DFT results

Sb3SeS3 in P-1, p-type conduction | HSE06 with spin–orbit coupling | absolute Seebeck coefficient S(T = 900 K) at doping level N = 1e+18 cm⁻³ -4 μV K⁻¹ | absolute Seebeck coefficient S(T = 900 K) at doping level N = 1e+19 cm⁻³ -4 μV K⁻¹ | absolute Seebeck coefficient S(T = 900 K) at doping level N = 1e+20 cm⁻³ -5 μV K⁻¹ | absolute Seebeck coefficient S(T = 900 K) at doping level N = 1e+21 cm⁻³ -12 μV K⁻¹
lanthanum oxyorthosilicate in C2/c, T = 300 K | DFT-r2SCAN | wavenumber below which modes carry 50% of the heat in a polycrystal with 100 nm grains 44 cm⁻¹ | wavenumber below which modes carry 90% of the heat in a polycrystal with 100 nm grains 319 cm⁻¹